Rb atom inserted into amorphous SiO2, εF = Eg/2, referenced to the VBM | r²SCAN (remark: not checked against measurements; a learned potential made the glass) | ground-state charge state: 1 e
silicon (Si) (Fd-3m, No. 227), 90° Shockley partial dislocation with an W interstitial, Burgers vector 1/6⟨112⟩, line along ⟨110⟩, glide plane (111), core structure: glide set, with the double-period reconstruction, one defect per 15.4 Å of line | HSE06 on r2SCAN geometries (remark: not checked against measurements) | most stable charge state at the dislocation core with the Fermi level at mid-gap: 0.00 e | lowest-formation-energy charge state in the bulk crystal, EF at midgap: 0.00 e | core-site defect level (+1/0) above bulk Ev: 0.33 eV | Fermi level above the bulk VBM at which the defect in the bulk changes between charge states +1 and 0: 0.37 eV
silicon carbide (SiC) (F-43m, No. 216), N substituting for C at the C-core Lomer edge dislocation, Burgers vector 1/2⟨110⟩, line along ⟨110⟩, glide plane (001), core structure: 5/7 ring, one defect per 12.3 Å of line | HSE06 on r2SCAN geometries (remark: not checked against measurements; the crystal between the cell's cores is strongly sheared) | most stable charge state at the dislocation core with the Fermi level at mid-gap: 1 e | lowest-formation-energy charge state in the bulk crystal, EF at midgap: 1 e
Cu atom inserted into amorphous Y2O3, εF = Eg/2, referenced to the VBM | r²SCAN (remark: not checked against measurements; a learned potential made the glass) | ground-state charge state: 1 e
GaN (P63mc), interstitial F at the threading mixed (a+c) dislocation, Burgers vector 1/3⟨11-23⟩, line along [0001], glide plane (1-100), lowest core structure found, one defect per 10.4 Å of line | HSE06 on r2SCAN geometries (remark: not checked against measurements) | most stable charge state at the dislocation core with the Fermi level at mid-gap: 0.00 e | lowest-formation-energy charge state in the bulk crystal, EF at midgap: -1 e | core-site defect level (+2/0) above bulk Ev: 1.51 eV | core-site defect level (0/-1) above bulk Ev: 1.75 eV | Fermi level above the bulk VBM at which the defect in the bulk changes between charge states +3 and +2: 0.51 eV | Fermi level above the bulk VBM at which the defect in the bulk changes between charge states +2 and -1: 0.94 eV
Na atom inserted into amorphous Y2O3, εF = Eg/2, referenced to the VBM | r²SCAN (remark: not checked against measurements; a learned potential made the glass) | ground-state charge state: 1 e
an extra Ge atom in hydrogenated amorphous silicon carbonitride (SiCN:H) with 39% H, Fermi level at mid-gap | HSE06 on r2SCAN geometries (remark: not checked against measurements; the glass is a bond-switching model; no lower charge was tried) | ground-state charge state: 0.00 e
K atom inserted into amorphous Zr2Al2O7, εF = Eg/2, referenced to the VBM | r²SCAN (remark: not checked against measurements; a learned potential made the glass) | ground-state charge state: 1 e